First-principles data

NbMoC2 (space group Pmm2) by DFT-PBEsol => density of states within about 0.4 eV of the Fermi energy 0.584 states/eV per atom
CsGaRe2O6 (space group P4/mmm) by DFT-PBE (remark: doubtful) => density of states within about 0.4 eV of the Fermi energy 0.508 states/eV per atom
Ge₂SbGaTe₅ (space group P3m1, trigonal), Ge_Sb× defect, 36-atom supercell by rev-vdW-DF2 => density of states within about 0.4 eV of the Fermi energy 0.361 states/eV per atom
ordered W₀.₅Mo₀.₅GeSi (space group P4mm, tetragonal), V_Ge× defect (next to 1 Mo, 5 Si and 4 W), 24-atom supercell by DFT-PBEsol => density of states within about 0.4 eV of the Fermi energy 0.371 states/eV per atom
nickel monosulfide (space group P3̄m1, trigonal), Se_S defect, 1 of 18 replaced by vdW-DF-cx => density of states within about 0.4 eV of the Fermi energy 0.756 states/eV per atom
CuZnS₂ (space group P4̄m2, tetragonal), In_Zn defect, doped with 25% indium by DFT-PBEsol (remark: doubtful) => density of states within about 0.4 eV of the Fermi energy 0.538 states/eV per atom
ordered MgS₀.₈Te₀.₂ (space group R3̄m, rhombohedral), V_Mg× defect (site 2 of 3), 30-atom supercell by DFT-PBE => density of states within about 0.4 eV of the Fermi energy 0.147 states/eV per atom
NbCo3 (space group P4/mmm), Pt substituting for Co (site 1 of 2), under -2% of biaxial strain in the (001) plane, 16.7% Pt by DFT (r2SCAN) => density of states within about 0.4 eV of the Fermi energy 0.481 states/eV per atom, spin polarization around the Fermi energy -53.78 %, total spin moment m_s of the cell 2.756 μB, max. atomic spin moment m_s 0.957 μB
CdAl₇ (space group P2/m, monoclinic), Zn_Al defect (site 4 of 5), doped with 2.38% zinc by DFT-PBE => density of states within about 0.4 eV of the Fermi energy 0.417 states/eV per atom
Li₂Sn₅ (space group P4/mbm, tetragonal) by DFT-PBE => density of states within about 0.4 eV of the Fermi energy 0.361 states/eV per atom
Ni₅Au₇AgIn₃ (space group Amm2, orthorhombic), Ga_In defect (next to 10 Au and 2 Ni), 1 of 6 replaced by DFT-PBE => density of states within about 0.4 eV of the Fermi energy 0.628 states/eV per atom
Heusler CuAuZn₂ (space group Fm3̄m, cubic) by revPBE => density of states within about 0.4 eV of the Fermi energy 0.238 states/eV per atom
SnPt₂Se₆ (space group P3̄m1, trigonal), Sb_Se defect (site 2 of 3), doped with 16.7% antimony by r²SCAN+D3(BJ) => density of states within about 0.4 eV of the Fermi energy 0.234 states/eV per atom
PbSiGe₂ (space group Cm, monoclinic) by DFT-PBEsol => density of states within about 0.4 eV of the Fermi energy 0.133 states/eV per atom
FeCo₃Ni₄B₄ (space group Amm2, orthorhombic) by DFT (r2SCAN) => density of states within about 0.4 eV of the Fermi energy 0.649 states/eV per atom, spin polarization around the Fermi energy -41.33 %, max. atomic spin moment m_s 2.782 μB, mixing enthalpy with respect to Fmmm FeNiB and Fmmm CoNiB -13.02 meV atom⁻¹
MoN (space group Amm2), W substituting for Mo, under -3% of biaxial strain in the (10-10) plane, 1 in 16 by DFT-PBE => density of states within about 0.4 eV of the Fermi energy 0.514 states/eV per atom
Sn3Ge5CSi3 (space group P3m1), Al substituting for Ge (site 5 of 5), 6.67% Al by DFT (LDA) => density of states within about 0.4 eV of the Fermi energy 0.096 states/eV per atom
Hf3Ru2 (space group P-3), Co substituting for Ru (8-fold site), 1 in 12 by DFT-PBEsol => density of states within about 0.4 eV of the Fermi energy 0.875 states/eV per atom
TiMoRh3Co3 (space group P4mm) by DFT-PBE => density of states within about 0.4 eV of the Fermi energy 0.884 states/eV per atom
PtNi₃GeSi₃ (space group Pm, monoclinic) by DFT-PBE => density of states within about 0.4 eV of the Fermi energy 0.304 states/eV per atom
C49 TiSi2 (space group Cmcm), Sb substituting for Si (12-fold site), 12.5% Sb by DFT (r2SCAN) => density of states within about 0.4 eV of the Fermi energy 0.413 states/eV per atom
HfZr₅N₆ (space group P6̄m2, hexagonal), B_N defect (site 3 of 3), doped with 16.7% boron by LAK => density of states within about 0.4 eV of the Fermi energy 0.329 states/eV per atom
Al₂Cu (space group P2/m, monoclinic), In_Al defect (next to 8 Al and 4 Cu), 1 of 24 replaced by LAK => density of states within about 0.4 eV of the Fermi energy 0.295 states/eV per atom
CdSnTe₃ (space group R3m, rhombohedral), Sb_Sn defect, 1 of 7 replaced by DFT-PBE => density of states within about 0.4 eV of the Fermi energy 0.593 states/eV per atom
NbWS₂Se₂ (space group P6̄m2, hexagonal), V_S× defect, 24-atom supercell by revPBE (remark: doubtful: the average over energy may be far from the value at the Fermi level itself, and can even change the other way) => density of states within about 0.4 eV of the Fermi energy 0.477 states/eV per atom
Co₂HfSi₂ (space group I4/mmm, tetragonal) by rSCAN => density of states within about 0.4 eV of the Fermi energy 0.477 states/eV per atom
NiFe (space group R3̄m, rhombohedral) by DFT (r2SCAN) => density of states within about 0.4 eV of the Fermi energy 0.891 states/eV per atom, spin polarization around the Fermi energy -70.86 %, max. atomic spin moment m_s 2.882 μB [measured: Fe0.5Ni0.5 (alloy, Fm-3m): ordered moment 2.6 μB (for Fe, neutron diffraction and magnetometry)]
ordered Sr₀.₅Ca₀.₅ (space group Pmma, orthorhombic) by DFT (LDA) => density of states within about 0.4 eV of the Fermi energy 1.181 states/eV per atom, ΔE_mix vs. P63/mmc Sr and P63/mmc Ca 7.688 meV atom⁻¹
Nb₂VCN₂ (space group I4/mmm, tetragonal), Vac_Nb× defect, 30-atom supercell by LAK => density of states within about 0.4 eV of the Fermi energy 0.388 states/eV per atom
ordered Ta₀.₂₅Nb₀.₇₅N (space group P6̄m2, hexagonal), V_Nb× defect (site 2 of 2), 32-atom supercell by DFT-PBEsol => density of states within about 0.4 eV of the Fermi energy 0.257 states/eV per atom
Li₃Pb (space group Fm3̄m, cubic), Bi_Pb defect, 1 of 8 replaced by LDA (VWN) => density of states within about 0.4 eV of the Fermi energy 0.318 states/eV per atom
HfTi₂N₃ (space group P3̄m1, trigonal), Ti_Hf× defect, 24-atom supercell by DFT-PBEsol => density of states within about 0.4 eV of the Fermi energy 0.380 states/eV per atom